Computed values

When a Si dangling bond (backed by three Si, a centre of the Pb family) near the interface of SiO2 on Si(001) (model 3) (0.9 Å into the Si from interface 1, total charge +1, reaction: Si-F → bare Si + F in a nearby bond) is calculated with HSE06 (remark: one path at one site in one model; more than one step, with one saddle converged; not checked against measurements), the energy of the transition state relative to the neutral passivated site alone and a hole at the valence edge of Si is 3.20 eV.